Simulation summary

| Crystal | Symmetry | System | Functional | Remark | Result | experiment |
|---|---|---|---|---|---|---|
| TiHf2Sr2KON5 | P4/nmm, no. 129 | - | DFT (r2SCAN) | - | surface energy weighted by Wulff facet area fractions 0.59 J/m^2; percentage area of the main crystallographic form in the equilibrium habit 67 %; Wulff shape flatness 3.92; elongation ratio of the Wulff shape 1; equilibrium morphology sphericity 0.66; formation energy of a 5 nm nanoparticle -1.695 eV per atom | - |
| Hg2Rh4Mg3H | I4/mmm, no. 139 | face: (0 0 1) | DFT (r2SCAN) | - | surface energy weighted by Wulff facet area fractions 0.74 J/m^2; percentage area of the main crystallographic form in the equilibrium habit 61 %; Wulff shape flatness 3.08; elongation ratio of the Wulff shape 1; equilibrium morphology sphericity 0.74; formation energy of a 5 nm nanoparticle -0.184 eV per atom | - |
| TiCs2Te3 | C2/m, no. 12 | - | r2SCAN+rVV10 | - | surface energy weighted by Wulff facet area fractions 0.20 J/m^2; percentage area of the main crystallographic form in the equilibrium habit 36 %; Wulff shape flatness 1.12; elongation ratio of the Wulff shape 1.34; equilibrium morphology sphericity 0.89; formation energy of a 5 nm nanoparticle -1.053 eV per atom | - |
| BaSc4Ru3Sb | P4/nmm | - | DFT (r2SCAN) | - | surface energy weighted by Wulff facet area fractions 0.47 J/m^2; percentage area of the main crystallographic form in the equilibrium habit 77 %; Wulff shape flatness 6.04; elongation ratio of the Wulff shape 1; equilibrium morphology sphericity 0.56; formation energy of a 5 nm nanoparticle -0.626 eV per atom | - |
| Al20Mg2Na4O33F2 | R-3m, no. 166 | - | DFT (r2SCAN) | - | surface energy weighted by Wulff facet area fractions 0.58 J/m^2; percentage area of the main crystallographic form in the equilibrium habit 68 %; Wulff shape flatness 4.1; elongation ratio of the Wulff shape 1; equilibrium morphology sphericity 0.64; formation energy of a 5 nm nanoparticle -3.111 eV per atom | - |
| Ta26CsS4 | P4/mmm, no. 123 | - | DFT (r2SCAN) | - | surface energy weighted by Wulff facet area fractions 0.61 J/m^2; percentage area of the main crystallographic form in the equilibrium habit 80 %; Wulff shape flatness 7.26; elongation ratio of the Wulff shape 1; equilibrium morphology sphericity 0.52; formation energy of a 5 nm nanoparticle -0.130 eV per atom | - |
| SnKRbCsBS5 | P-1, no. 2 | - | r2SCAN+rVV10 | - | surface energy weighted by Wulff facet area fractions 0.24 J/m^2; percentage area of the main crystallographic form in the equilibrium habit 34 %; Wulff shape flatness 1.3; elongation ratio of the Wulff shape 1.1; equilibrium morphology sphericity 0.87; formation energy of a 5 nm nanoparticle -1.019 eV per atom | - |
| Hf4TeO10 | P-1 | - | DFT (r2SCAN) | - | surface energy weighted by Wulff facet area fractions 0.85 J/m^2; percentage area of the main crystallographic form in the equilibrium habit 43 %; Wulff shape flatness 1.92; elongation ratio of the Wulff shape 1.3; equilibrium morphology sphericity 0.81; formation energy of a 5 nm nanoparticle -3.107 eV per atom | - |
| zirconium silicon selenide | P4/nmm, no. 129 | - | DFT-PBEsol | - | surface energy weighted by Wulff facet area fractions 0.65 J/m^2; percentage area of the main crystallographic form in the equilibrium habit 69 %; Wulff shape flatness 4.73; elongation ratio of the Wulff shape 1; equilibrium morphology sphericity 0.64; formation energy of a 5 nm nanoparticle -1.047 eV per atom | - |
| CuSb2Te | P-3m1, no. 164 | - | r2SCAN+D4 | - | surface energy weighted by Wulff facet area fractions 0.31 J/m^2; Wulff shape flatness 1.52; elongation ratio of the Wulff shape 1; formation energy of a 5 nm nanoparticle 0.054 eV per atom | - |
| titanium(IV) oxide | Cmce, no. 64 | - | DFT (r2SCAN) | - | surface energy weighted by Wulff facet area fractions 0.65 J/m^2; percentage area of the main crystallographic form in the equilibrium habit 49 %; Wulff shape flatness 1.81; elongation ratio of the Wulff shape 1.29; equilibrium morphology sphericity 0.81; formation energy of a 5 nm nanoparticle -3.226 eV per atom | TiO2 (rutile, P42/mnm): mean surface energy = 2.2 J/m² (calorimetry) |
| UBaP2 | R-3m, no. 166 | - | DFT (r2SCAN) | - | surface energy weighted by Wulff facet area fractions 0.57 J/m^2; percentage area of the main crystallographic form in the equilibrium habit 99 %; Wulff shape flatness 1; elongation ratio of the Wulff shape 1.05; equilibrium morphology sphericity 0.81; formation energy of a 5 nm nanoparticle -1.147 eV per atom | - |
| Ti2Zr4La3N9 | C2/m, no. 12 | - | DFT-PBEsol | - | surface energy weighted by Wulff facet area fractions 1.24 J/m^2; Wulff shape flatness 1.01; elongation ratio of the Wulff shape 1.01; formation energy of a 5 nm nanoparticle -1.566 eV per atom | - |
| strontium orthovanadate | R-3c, no. 167 | - | DFT (r2SCAN) | - | surface energy weighted by Wulff facet area fractions 0.75 J/m^2; percentage area of the main crystallographic form in the equilibrium habit 38 %; Wulff shape flatness 1.12; elongation ratio of the Wulff shape 1; equilibrium morphology sphericity 0.94; formation energy of a 5 nm nanoparticle -3.042 eV per atom | - |
| ScHf4O10H | Pca21, no. 29 | - | DFT (r2SCAN) | with most of the surface rearranged | surface energy weighted by Wulff facet area fractions 0.76 J/m^2; percentage area of the main crystallographic form in the equilibrium habit 61 %; elongation ratio of the Wulff shape 1.05 | - |
| Hf3Si4SbTe | Cmcm, no. 63 | - | DFT (r2SCAN) | - | surface energy weighted by Wulff facet area fractions 0.65 J/m^2; percentage area of the main crystallographic form in the equilibrium habit 64 %; Wulff shape flatness 3.84; elongation ratio of the Wulff shape 1.05; equilibrium morphology sphericity 0.69; formation energy of a 5 nm nanoparticle -0.459 eV per atom | - |
| AlV2O4 | Fd-3m | - | DFT (r2SCAN) | - | surface energy weighted by Wulff facet area fractions 1.98 J/m^2; Wulff shape flatness 1; elongation ratio of the Wulff shape 1; equilibrium morphology sphericity 0.96; formation energy of a 5 nm nanoparticle -2.675 eV per atom | - |
| BaIr2GeSi | P4/nmm | face: (0 0 1) | DFT (r2SCAN) | - | surface energy weighted by Wulff facet area fractions 1.17 J/m^2; percentage area of the main crystallographic form in the equilibrium habit 26 %; Wulff shape flatness 1.63; elongation ratio of the Wulff shape 1; equilibrium morphology sphericity 0.92; formation energy of a 5 nm nanoparticle -0.597 eV per atom | - |
| Sb3AsTe2 | P-3m1, no. 164 | - | r2SCAN+rVV10 | - | surface energy weighted by Wulff facet area fractions 0.35 J/m^2; percentage area of the main crystallographic form in the equilibrium habit 42 %; Wulff shape flatness 2; elongation ratio of the Wulff shape 1; equilibrium morphology sphericity 0.86; formation energy of a 5 nm nanoparticle 0.043 eV per atom | - |
| PbTlTa2Hf4B8 | Pmm2, no. 25 | - | DFT (r2SCAN) | - | surface energy weighted by Wulff facet area fractions 0.74 J/m^2; percentage area of the main crystallographic form in the equilibrium habit 78 %; Wulff shape flatness 6.66; elongation ratio of the Wulff shape 1.11; equilibrium morphology sphericity 0.53; formation energy of a 5 nm nanoparticle -0.612 eV per atom | - |
| rubidium niobate | P2/c, no. 13 | - | DFT (r2SCAN) | with most of the surface rearranged | surface energy weighted by Wulff facet area fractions 0.39 J/m^2; percentage area of the main crystallographic form in the equilibrium habit 31 %; Wulff shape flatness 1.17; elongation ratio of the Wulff shape 1.74; equilibrium morphology sphericity 0.86; formation energy of a 5 nm nanoparticle -2.667 eV per atom | - |
| PaRbO3 | Pm-3m, no. 221 | - | DFT (r2SCAN) | - | surface energy weighted by Wulff facet area fractions 1.03 J/m^2; Wulff shape flatness 1; elongation ratio of the Wulff shape 1; equilibrium morphology sphericity 0.95; formation energy of a 5 nm nanoparticle -3.220 eV per atom | - |
| pseudobrookite-type trititanium pentaoxide | - | - | DFT (r2SCAN) | - | surface energy weighted by Wulff facet area fractions 0.90 J/m^2; percentage area of the main crystallographic form in the equilibrium habit 45 %; Wulff shape flatness 1.03; elongation ratio of the Wulff shape 1.09; equilibrium morphology sphericity 0.87; formation energy of a 5 nm nanoparticle -3.138 eV per atom | - |
| Ca5Si2IF | I4/mcm, no. 140 | face: (0 0 1) | DFT (r2SCAN) | - | surface energy weighted by Wulff facet area fractions 0.58 J/m^2; percentage area of the main crystallographic form in the equilibrium habit 39 %; Wulff shape flatness 1.69; elongation ratio of the Wulff shape 1; equilibrium morphology sphericity 0.89; formation energy of a 5 nm nanoparticle -1.181 eV per atom | - |